compound  method  remark  segregation energy, E$_{seg}$, with respect to the most stable bulk site in Ru (negative for attraction) [eV]
V diffusing along the (10$\bar{1}$2)[1$\bar{2}$10] STGB of hcp Ru  RPBE  the same calculation in r2SCAN missed its lab check  -0.36